Relaxed structures from a DFT study of interstitial B near the interface of SiO2 on Si3N4

They can include metastable forms and reference structures, such as a clean host or a free molecule. Learned potentials proposed many of the starting structures, and made any amorphous part.

A periodic cell (H11N81O75Si97), relaxed in r2SCAN:
264
Lattice="11.3 0 0 0 11.3 0 0.0291 0.0511 25.4063" pbc="T T T"
O 6.18 10.173 0.029
Si 6.853 8.679 0.201
O 9.023 5.929 0.342
N 1.812 6.53 0.335
Si 3.17 9.721 0.28
O 10.498 10.65 0.296
N 10.686 7.907 0.398
O 4.986 5.993 0.8
N 4.199 8.426 0.778
N 1.654 9.288 0.863
Si 1.992 1.208 1.016
Si 6.1 4.874 1.129
N 3.523 11.278 1.099
N 8.692 3.043 1.203
Si 5.53 11.059 1.177
Si 3.492 3.837 1.311
N 6.313 1.177 1.405
Si 10.03 6.662 1.409
O 2.778 2.441 1.689
N 5.112 3.6 1.74
N 6.649 8.012 1.799
Si 7.966 1.539 1.915
Si 1.556 6.146 1.94
Si 10.566 11.147 1.882
N 11.224 5.54 1.977
N 0.696 0.935 2.127
N 9.047 0.387 2.241
N 2.72 4.955 2.307
Si 5.068 8.479 2.325
N 7.214 5.299 2.365
Si 5.644 2.216 2.638
Si 1.335 9.202 2.579
N 5.207 10.161 2.624
Si 8.197 3.893 2.664
N 11.058 9.789 2.833
Si 7.435 6.953 2.925
N 9.179 7.144 2.89
Si 3.805 11.075 2.947
N 1.548 7.553 3.065
H 10.318 9.141 3.071
N 7.222 2.576 3.21
Si 11.037 4.654 3.442
H 3.494 7.279 3.501
N 2.449 10.188 3.513
N 4.439 1.301 3.625
H 9.759 1.259 3.718
Si 0.738 1.747 3.741
N 0.934 3.471 3.717
N 9.553 3.916 3.699
N 4.435 7.607 3.669
Si 2.43 4.279 3.841
N 10.512 1.35 4.416
Si 9.686 6.737 4.533
N 6.842 7.383 4.547
N 11.202 6.037 4.628
N 2.465 5.706 4.721
Si 1.378 6.944 4.724
N 2.021 1.177 4.821
N 3.486 3.562 4.979
Si 3.584 1.901 5.082
N 8.482 5.572 5.122
Si 5.261 7.253 5.14
Si 1.922 10.758 5.086
H 7.44 2.436 5.153
Si 9.058 4.008 5.394
Si 10.33 0.355 5.739
N 0.369 10.428 5.664
N 9.28 7.817 5.824
N 8.059 2.725 5.914
Si 7.81 6.862 5.906
Si 3.345 5.02 5.955
N 4.897 5.71 6.011
N 1.886 7.734 6.204
N 3.104 10.182 6.226
H 10.911 4.941 6.306
N 8.959 10.727 6.256
H 5.577 10.716 6.406
N 5.093 8.315 6.542
N 10.221 4.254 6.591
N 4.197 1.571 6.678
Si 3.383 8.562 6.794
Si 9.316 9.123 6.87
Si 4.307 11.168 6.965
N 10.779 0.897 7.275
N 2.309 5.201 7.365
Si 5.821 5.307 7.425
N 7.031 6.591 7.389
Si 0.381 10.672 7.363
Si 7.484 2.514 7.515
N 6.083 3.577 7.639
Si 1.854 6.827 7.736
N 7.721 9.204 7.729
Si 8.015 10.938 7.733
Si 6.358 8.174 7.847
N 6.817 0.899 7.907
N 10.777 9.323 7.941
N 1.653 0.234 8.147
Si 4.697 2.586 8.088
Si 10.276 3.814 8.202
N 0.614 3.188 8.265
N 3.194 7.724 8.321
Si 0.554 1.525 8.401
N 8.942 2.742 8.478
Si 1.979 4.095 8.626
N 4.239 10.873 8.692
N 4.93 5.575 8.844
N 3.289 3.123 8.888
N 0.605 6.988 8.934
Si 5.688 0.402 9.233
N 8.899 11.208 9.186
Si 0.249 8.64 9.294
Si 4.321 7.045 9.442
Si 2.615 10.992 9.436
N 10.235 4.888 9.543
N 5.644 8.177 9.462
Si 9.414 1.511 9.589
H 5.294 5.006 9.601
N 5.119 1.89 9.71
N 1.707 9.575 9.871
N 11.102 1.311 9.966
H 9.356 4.92 10.038
N 1.716 4.861 10.159
Si 0.252 5.769 10.186
N 6.488 10.678 10.3
Si 3.584 2.321 10.422
N 2.431 1.016 10.672
Si 8.074 11.211 10.678
Si 5.882 9.17 10.845
N 10.902 8.718 10.886
N 8.449 1.617 10.985
N 3.872 6.52 11.033
H 8.792 7.082 11.032
Si 0.655 0.898 11.375
Si 2.93 5.047 11.352
Si 1.174 9.244 11.466
N 3.662 3.496 11.725
N 11.162 6.28 11.824
Si 9.968 7.572 11.763
O 7.051 8.775 11.941
N 4.475 9.201 11.909
N 8.707 10.794 12.247
Si 3.764 7.666 12.317
N 0.943 10.71 12.278
N 2.034 8.041 12.402
Si 9.079 1.211 12.504
N 10.786 1.637 12.607
O 2.228 5.44 12.779
Si 1.144 6.637 12.927
O 5.586 4.755 12.955
Si 7.439 9.972 13.019
N 6.085 11.093 13.045
Si 4.502 3.558 13.283
N 9.601 8.182 13.326
Si 4.609 10.267 13.317
H 10.18 8.99 13.539
O 3.26 11.147 13.527
O 5.383 2.263 13.629
O 8.026 1.675 13.682
N 4.643 7.076 13.763
Si 1.695 10.776 13.803
Si 5.993 5.982 13.929
O 7.441 6.77 13.9
Si 6.497 1.173 13.975
Si 0.105 1.921 14.153
O 1.153 3.139 14.254
O 0.814 6.901 14.507
Si 8.397 7.96 14.529
O 0.936 0.611 14.629
O 3.573 3.765 14.649
O 1.487 9.454 14.682
N 7.559 9.466 14.673
N 4.836 9.565 14.903
O 10.228 2.166 15.215
O 6.176 5.18 15.341
Si 4.497 7.939 15.256
O 6.384 0.553 15.491
Si 2.222 3.325 15.474
Si 1.504 8.042 15.453
Si 6.259 10.214 15.658
O 3.023 7.652 15.833
O 9.091 7.756 15.973
O 2.401 1.905 16.299
O 5.593 7.407 16.361
O 1.513 4.391 16.532
Si 6.286 5.97 16.745
Si 10.213 1.98 16.813
O 10.463 5.779 16.857
O 0.789 8.25 16.88
O 8.714 1.546 17.17
O 0.057 0.945 17.272
Si 9.265 6.787 17.252
O 6.064 9.994 17.27
Si 1.665 0.906 17.406
O 7.779 6.112 17.373
Si 0.172 4.665 17.457
O 1.965 10.582 17.492
O 10.56 3.347 17.568
O 5.42 5.102 17.763
Si 1.2 9.261 18.096
Si 7.92 1.786 18.546
O 4.6 2.786 18.543
O 7.215 3.245 18.593
O 6.787 0.697 18.732
O 9.647 7.515 18.666
O 11.075 9.72 18.726
Si 5.766 10.778 18.671
O 2.187 1.562 18.795
Si 5.742 3.903 18.788
O 4.323 0.171 18.917
O 0.491 5.099 18.972
O 2.061 8.395 19.195
Si 3.725 1.642 19.296
Si 9.966 8.859 19.534
O 8.999 1.506 19.712
O 8.546 9.595 19.756
O 6.013 9.808 19.958
O 5.713 4.626 20.224
O 3.776 6.537 20.23
Si 2.464 7.473 20.489
Si 0.67 4.999 20.576
O 3.727 2.081 20.85
O 1.734 3.822 20.813
Si 7.364 9.81 20.855
O 1.251 6.477 20.966
O 10.588 8.763 21.043
Si 4.768 5.585 21.118
Si 8.923 0.978 21.235
O 10.557 4.599 21.387
O 7.641 11.293 21.515
O 10.219 0.087 21.587
Si 2.967 3.249 21.704
O 2.873 8.474 21.713
O 8.894 2.409 22.032
O 3.922 4.54 22.016
O 5.741 6.522 21.993
O 7.314 8.642 21.989
Si 10.827 9.985 22.116
O 1.107 10.294 22.328
Si 10.04 3.474 22.45
Si 6.81 7.35 22.853
Si 2.167 9.24 22.937
O 11.257 2.61 22.985
O 2.495 2.596 23.06
O 8.069 6.34 23.227
O 10.123 9.494 23.478
O 1.376 4.717 23.718
O 1.258 8.187 23.776
O 9.289 4.101 23.928
Si 1.186 2.956 24.042
O 3.665 6.564 23.992
O 3.199 9.873 24.046
N 6.137 7.766 24.377
Si 8.277 5.353 24.491
Si 2.489 5.526 24.543
H 9.54 1.659 24.697
O 1.603 1.531 24.925
O 6.899 4.731 25.074
Si 4.69 7.193 25.102
Si 9.945 9.339 25.075
O 3.295 4.253 25.181
Si 9.829 2.942 25.335
O 8.407 8.984 25.292
O 0.071 3.358 25.386
Si 1.041 8.011 25.363

A periodic cell (BH22N162O150Si194, charge +3), relaxed in HSE06:
529
Lattice="11.3 11.3 0 -11.3 11.3 0 0.0291 0.0511 25.4063" pbc="T T T"
O 8.355 9.054 0.042
O -5.03 10.157 0.141
O 6.117 10.233 0.071
Si -1.997 11.918 0.078
Si -4.477 8.631 0.221
Si 6.812 8.744 0.235
Si -8.108 9.722 0.316
Si 3.111 9.72 0.282
O 10.577 10.583 0.347
B -2.019 14.577 0.331
O -2.273 5.908 0.353
N 1.788 6.505 0.359
N -0.623 7.919 0.412
N 1.753 17.759 0.387
N -0.678 19.13 0.441
Si -1.656 2.288 0.671
O 5.062 6.012 0.789
N -7.133 8.369 0.841
N 4.148 8.428 0.79
O 4.99 17.222 0.809
O -0.215 2.986 0.945
N 1.593 9.301 0.871
N 1.634 20.542 0.886
Si 1.992 12.635 1.03
Si 1.164 2.072 1.06
N -7.543 11.149 1.088
N 3.432 11.33 1.087
Si -5.146 16.147 1.064
Si 6.178 16.151 1.096
Si 5.411 11.06 1.216
N -2.988 3.124 1.292
Si 3.496 3.88 1.341
Si -5.797 10.956 1.281
Si -1.306 6.645 1.411
N -2.885 14.394 1.432
Si 3.562 15.178 1.359
N -5.02 12.399 1.6
N 6.216 12.427 1.585
O 2.574 2.588 1.676
N -4.678 7.987 1.822
N 6.606 8.081 1.845
N -2.218 11.802 1.834
N 9.246 12.176 1.783
O 2.813 13.789 1.772
N -6.184 14.892 1.757
N 5.156 14.889 1.781
Si -1.012 18.259 1.839
Si 10.627 11.168 1.89
N -0.1 5.551 2.013
Si 1.518 6.163 1.978
Si 7.774 12.931 2.043
Si 1.564 17.431 2.006
Si -3.495 12.924 2.097
N -0.104 16.835 2.102
N 0.677 0.935 2.214
N 0.75 12.339 2.22
N 2.719 5.008 2.342
Si 4.985 8.468 2.344
N -4.142 5.322 2.439
Si -6.263 8.456 2.385
N 2.721 16.249 2.362
N -4.086 16.673 2.363
Si 1.26 9.225 2.577
N 5.061 10.154 2.64
Si -0.726 11.475 2.589
Si 1.314 20.525 2.579
Si -5.771 13.499 2.722
Si -3.236 3.92 2.811
N -0.338 9.857 2.832
N -6.086 10.101 2.799
Si 5.543 13.522 2.767
N -0.342 21.046 2.808
N -2.141 7.167 2.895
H -1.098 9.185 2.867
Si -7.544 11.051 2.886
Si -3.249 15.254 2.873
Si -3.895 6.969 2.96
Si 3.7 11.099 2.978
Si -3.928 18.315 2.968
N -2.161 18.511 3.032
N 1.458 7.593 3.082
N 1.404 18.854 3.089
N 7.111 13.847 3.413
N -4.204 13.879 3.426
Si -0.316 4.649 3.468
H 3.55 7.051 3.502
N -8.909 10.197 3.519
N 2.332 10.24 3.523
H 3.651 18.203 3.484
N -6.989 12.607 3.62
Si -0.321 15.97 3.587
N 0.879 3.454 3.743
N -6.903 7.541 3.704
N 4.386 7.583 3.69
N 4.342 12.596 3.692
Si 0.708 1.722 3.829
N -1.796 3.865 3.753
Si 0.867 13.107 3.812
N 0.896 14.8 3.826
N -1.787 15.145 3.834
H -0.605 21.055 3.787
Si 2.381 4.274 3.85
Si 2.421 15.593 3.898
H -1.567 1.897 4.102
H -1.43 13.278 4.065
N -0.817 12.449 4.184
N -0.847 1.263 4.417
Si -1.644 6.75 4.531
N -0.14 6.026 4.645
N -4.473 7.417 4.578
N 6.796 7.417 4.584
N 2.42 5.711 4.721
Si 1.333 6.948 4.741
N 2.436 17.025 4.747
N -0.15 17.344 4.726
Si -1.665 18.047 4.668
Si 1.346 18.259 4.778
N -9.337 12.464 4.893
N 1.999 12.485 4.927
N 3.429 3.557 4.99
N 3.451 14.87 5.033
N -2.861 5.585 5.1
Si -9.403 10.746 5.11
Si 1.895 10.746 5.136
Si -7.774 13.193 5.104
N -2.907 16.879 5.13
Si -6.052 7.25 5.171
Si 5.21 7.251 5.174
Si 3.567 13.212 5.172
H -3.852 13.752 5.226
H 7.434 13.766 5.221
Si -2.269 4.052 5.472
Si -2.299 15.36 5.538
N 0.315 10.432 5.637
N 0.307 21.725 5.647
Si -1.021 11.601 5.741
N -2.034 7.809 5.836
Si 10.259 11.646 5.798
Si -3.512 6.876 5.918
Si -3.571 18.18 5.949
N -2.082 19.094 5.928
Si 3.297 5.018 5.961
N 4.857 5.701 6.013
N -3.208 13.997 5.985
N 8.075 14.031 5.973
Si 3.322 16.346 6.003
N 4.883 17.002 6.023
N 1.849 7.731 6.218
N -8.232 10.164 6.238
N 3.074 10.172 6.241
N -2.386 10.709 6.239
N 1.846 19.038 6.24
N 8.906 10.701 6.291
H -0.473 5.051 6.405
H -5.753 10.694 6.402
H 5.555 10.695 6.403
H -0.522 16.41 6.479
N -6.237 8.308 6.56
N 5.049 8.316 6.56
N -1.139 4.339 6.673
N -7.123 12.855 6.671
N 4.199 12.858 6.713
N -1.18 15.686 6.733
Si 3.342 8.544 6.822
Si -7.941 8.554 6.821
Si -2.017 9.107 6.886
Si -7.019 11.155 6.965
Si 4.297 11.151 6.984
Si -2.033 20.418 6.958
N -0.538 12.238 7.203
N -0.564 0.871 7.313
N 2.269 5.185 7.359
N -4.289 6.583 7.392
Si 0.338 10.675 7.362
N 2.274 16.502 7.381
Si -5.532 16.591 7.44
Si 5.81 16.597 7.439
N -4.335 17.883 7.415
Si 0.343 21.951 7.373
Si -3.841 13.802 7.577
Si 7.475 13.809 7.568
N -5.24 14.865 7.634
Si 1.821 6.805 7.746
N -3.61 9.193 7.712
Si -3.333 10.926 7.735
N 6.074 14.868 7.655
N 7.664 9.195 7.762
Si 7.96 10.931 7.773
Si 1.825 18.123 7.774
Si -4.972 8.158 7.854
Si 6.302 8.167 7.882
N -0.553 9.328 7.929
N -4.518 12.189 7.904
N 6.778 12.197 7.925
N -0.551 20.603 7.957
N -9.678 11.512 8.131
N 1.61 11.538 8.117
Si -6.628 13.861 8.083
Si 4.691 13.883 8.121
N 0.586 3.166 8.267
Si -1.046 3.805 8.259
N 3.16 7.697 8.33
N 0.572 14.499 8.272
Si -1.066 15.127 8.31
N 3.171 19.01 8.334
Si 0.532 1.504 8.427
Si 0.519 12.836 8.391
N -2.368 2.721 8.518
N -2.381 14.032 8.526
Si 1.956 4.077 8.627
Si 1.953 15.393 8.645
N -7.093 10.856 8.685
N 4.204 10.862 8.696
N 4.88 5.551 8.85
N 4.907 16.856 8.842
N 0.562 6.97 8.916
N -8.036 14.399 8.87
N 3.258 14.407 8.876
N 0.569 18.268 8.948
N -2.426 11.191 9.161
N 8.866 11.184 9.199
Si -5.647 11.677 9.234
Si 0.228 8.625 9.285
Si 5.652 11.688 9.255
Si 0.231 19.925 9.317
Si -6.994 7.026 9.447
Si -8.716 10.979 9.43
Si 2.573 10.988 9.419
Si 4.288 7.024 9.459
N -5.676 8.154 9.453
N 5.598 8.164 9.476
N -1.078 4.871 9.592
Si -1.91 12.78 9.606
Si 9.403 12.775 9.614
N -1.09 16.179 9.646
H -6.058 16.282 9.606
H 5.271 16.297 9.604
N -6.208 13.171 9.694
N 5.082 13.177 9.719
N 1.678 9.566 9.835
N -0.225 12.57 9.937
N 1.685 20.858 9.861
N -0.214 1.274 9.979
N 1.718 4.86 10.146
H -1.911 4.829 10.159
Si 0.248 5.757 10.195
H -1.922 16.151 10.215
N 1.707 16.155 10.169
Si 0.247 17.064 10.232
N -4.83 10.647 10.272
N 6.457 10.66 10.302
Si -7.739 13.606 10.41
Si 3.544 13.609 10.418
N -8.897 12.305 10.65
N 2.388 12.305 10.639
Si -3.249 11.172 10.666
Si 8.043 11.191 10.697
Si -5.427 9.14 10.839
N -0.396 8.691 10.871
Si 5.863 9.151 10.866
N -0.396 19.998 10.902
N 3.87 6.492 11.04
H -2.493 7.044 10.995
N -2.876 12.87 10.989
N 8.437 12.886 11.003
N 3.866 17.792 11.025
H -2.497 18.356 11.052
Si 0.647 0.863 11.387
Si 2.93 5.023 11.351
Si 1.181 9.206 11.447
Si 0.641 12.148 11.352
Si 2.929 16.327 11.361
Si 1.182 20.518 11.47
Si -1.331 7.541 11.743
N -7.626 14.778 11.7
N 3.656 14.775 11.705
N -0.131 6.262 11.821
Si -1.328 18.856 11.787
O -4.239 8.732 11.893
O 7.056 8.747 11.919
N -6.824 9.165 11.892
N 4.47 9.172 11.924
N -0.129 17.573 11.856
N -2.584 10.738 12.206
N 8.705 10.758 12.238
Si -7.529 7.633 12.312
Si 3.773 7.633 12.327
N -10.332 10.682 12.275
N 0.968 10.671 12.252
N 2.04 8.007 12.376
N 2.047 19.318 12.392
Si -2.215 12.445 12.492
Si 9.086 12.467 12.514
N -0.51 1.59 12.609
N -0.513 12.873 12.563
O 2.227 5.41 12.771
O 2.235 16.725 12.782
Si 1.151 6.613 12.921
O -5.684 16.03 12.925
O 5.606 16.023 12.88
Si 1.16 17.928 12.945
Si -3.842 9.91 12.987
Si 7.447 9.927 13.016
N -5.193 11.034 13.015
N 6.096 11.047 13.043
Si -6.751 14.819 13.246
Si 4.546 14.817 13.236
N -1.706 8.156 13.288
Si -6.678 10.225 13.299
Si 4.616 10.234 13.335
N -1.691 19.48 13.334
H -1.124 8.953 13.52
O -8.016 11.12 13.506
O 3.264 11.112 13.528
O -5.862 13.522 13.55
O 5.43 13.524 13.559
H -1.111 20.282 13.554
N -6.648 7.027 13.73
N 4.674 7.044 13.746
O -3.238 12.897 13.685
O 8.052 12.921 13.7
Si -9.574 10.743 13.801
Si 1.703 10.723 13.792
Si -5.298 5.932 13.88
O -3.854 6.717 13.854
Si -4.78 12.417 13.945
Si -5.275 17.25 13.91
O -3.833 18.048 13.894
Si 6.516 12.43 13.968
Si 0.143 13.163 14.094
O 1.282 14.293 14.085
Si 0.129 1.875 14.152
O 1.217 3.056 14.198
O 0.835 6.872 14.495
Si -2.896 7.897 14.488
O 0.838 18.196 14.516
Si -2.884 19.235 14.536
O 3.627 3.697 14.608
N -3.722 9.406 14.631
O 0.883 11.818 14.612
O -10.369 11.85 14.623
O 3.634 15.011 14.6
O 1.527 9.397 14.666
N 7.572 9.434 14.663
O 1.55 20.721 14.678
N -6.447 9.504 14.862
N 4.854 9.529 14.91
O -1.016 2.164 15.232
Si -6.775 7.879 15.23
Si 4.536 7.895 15.246
O -0.981 13.543 15.16
O -5.087 16.443 15.312
O 6.168 16.404 15.273
Si 2.28 3.244 15.422
Si 1.549 7.991 15.445
Si 2.269 14.536 15.361
O -4.916 11.794 15.45
O 6.385 11.819 15.48
Si 1.548 19.32 15.464
Si -5.018 10.153 15.593
Si 6.287 10.178 15.645
O 3.065 7.591 15.808
O 3.061 18.903 15.828
O -2.175 7.668 15.906
O -2.176 19.054 15.973
O -8.848 13.126 16.246
O 2.423 13.138 16.225
O -5.663 7.331 16.303
O 5.642 7.365 16.335
O 1.505 15.621 16.336
O 1.578 4.314 16.467
O -0.784 5.665 16.748
Si -4.981 5.887 16.674
Si -1.044 13.298 16.75
Si -4.949 17.237 16.71
Si -1.02 1.944 16.828
O -0.781 17.081 16.823
O 0.862 8.18 16.882
O 0.838 19.532 16.888
O -2.559 12.866 17.023
Si -1.993 6.654 17.143
O -5.187 9.891 17.188
O 0.08 12.251 17.232
O 8.782 12.817 17.185
Si -1.985 18.07 17.236
O 0.117 0.894 17.264
O -3.472 5.982 17.253
O 6.157 9.935 17.254
Si 0.236 15.934 17.327
O -3.457 17.375 17.33
Si 0.253 4.606 17.396
Si -9.577 12.157 17.383
Si 1.685 12.165 17.353
O -9.291 10.538 17.519
O 1.956 10.542 17.477
O -0.709 14.652 17.532
O -0.637 3.288 17.605
O 5.478 16.347 17.731
O -5.778 16.368 17.748
Si 1.246 9.201 18.092
Si 1.248 20.518 18.118
Si -3.317 12.992 18.431
O -6.574 14.058 18.416
O 4.674 14.032 18.474
O -1.611 7.351 18.56
Si -5.484 10.702 18.559
Si 5.848 10.723 18.642
O -4.46 11.914 18.591
Si 7.985 13.044 18.558
O -3.977 14.461 18.61
O 7.277 14.499 18.61
O -0.208 9.592 18.702
O 6.853 11.951 18.725
O 2.263 12.817 18.723
O -9.009 12.853 18.736
Si -5.435 15.161 18.748
O -1.622 18.782 18.665
O -6.912 11.425 18.776
O 4.388 11.397 18.81
Si 5.803 15.155 18.756
O 0.755 16.348 18.785
O -0.168 20.961 18.776
O 0.624 5.107 18.879
Si -7.448 12.909 19.147
O 2.162 8.381 19.196
Si 3.81 12.865 19.184
O 2.112 19.639 19.206
Si -1.308 8.664 19.448
O -2.195 12.555 19.505
Si -1.302 20.11 19.554
O -2.739 9.349 19.732
O 9.057 12.758 19.727
O 8.591 9.561 19.783
O -5.277 9.72 19.835
O 6.065 9.788 19.961
O -5.463 15.9 20.184
O 5.734 15.874 20.195
O 3.993 6.599 20.265
O 3.81 17.773 20.264
Si 0.775 16.181 20.38
Si 0.795 4.959 20.474
Si 2.61 7.449 20.466
Si 2.479 18.689 20.481
O 1.882 3.787 20.715
O -7.357 13.367 20.696
O 1.855 15.031 20.714
Si -3.955 9.677 20.758
O 3.85 13.265 20.756
O 1.441 6.397 20.912
O -0.635 8.466 20.924
Si 7.407 9.81 20.868
O 1.276 17.653 20.891
Si -2.283 12.021 21.019
O -0.647 15.673 21.026
Si 4.957 5.583 21.107
Si 4.807 16.81 21.12
O -0.711 20.01 21.084
O -0.593 4.55 21.279
Si 8.976 12.271 21.258
O -1.057 11.06 21.406
O -3.627 11.162 21.358
Si 3.178 3.232 21.503
O 7.684 11.29 21.527
Si 3.089 14.438 21.558
O 2.951 8.432 21.737
O 10.24 11.343 21.652
O 2.822 19.665 21.747
O -2.185 13.386 21.834
O 4.053 4.527 21.949
O -2.309 2.4 22.034
O -4.114 8.609 21.96
O 7.349 8.66 22.029
Si -0.462 9.689 21.979
O 3.981 15.719 22.006
O -5.562 6.413 22.061
O 5.96 6.404 22.083
Si -0.48 21.228 22.149
Si -1.338 14.712 22.158
O 1.07 10.133 22.296
Si -1.231 3.557 22.431
O 1.095 21.521 22.401
O -8.601 13.79 22.836
Si -4.542 7.342 22.874
Si 6.908 7.388 22.939
Si 2.188 9.169 22.928
O 2.535 13.724 22.891
O -2.545 15.531 22.867
O 0.006 2.696 22.997
O -0.12 14.117 23.048
Si 2.151 20.447 22.969
O -3.227 6.487 23.293
O -1.21 9.136 23.306
O -1.195 20.736 23.529
O -3.105 17.878 23.579
Si 1.426 2.955 23.671
O -1.955 4.336 23.671
O 1.468 4.633 23.777
O 1.303 8.121 23.8
Si 1.299 14.267 23.751
O 1.408 15.926 23.829
O 1.211 19.403 23.811
O 3.676 6.584 24.013
O -8.123 9.765 24.078
O 3.142 9.896 24.06
O 3.632 17.839 24.054
Si -2.99 16.362 24.157
Si -2.95 5.361 24.423
N -5.235 7.781 24.391
N 6.108 7.87 24.391
Si 2.545 5.533 24.589
Si 2.519 16.788 24.621
H -1.749 1.858 24.706
H -3.223 11.801 24.752
O 1.514 1.918 24.916
Si -1.412 9.175 24.89
O -4.361 4.782 25.032
O -4.367 16.014 25.008
Si 4.712 7.214 25.107
O 1.409 13.269 25.075
Si -1.382 20.629 25.109
O 3.407 4.307 25.205
Si -6.621 7.169 25.155
O -0.95 10.73 25.245
O -1.44 13.492 25.184
O 3.342 15.522 25.225
O -1.814 15.909 25.227
O -2.917 8.884 25.265
Si 1.032 7.989 25.374
Si 1.032 19.264 25.389
